compound	symmetry	system	functional	calculated VBM–CBM gap [eV]
Cu$_{2}$AlBS$_{4}$	Fmm2	-	HSE06 hybrid DFT	2.69
Ga5AlP2As4	Pmm2	+1.8% shear strain between [010] and [001]	SCAN	1.37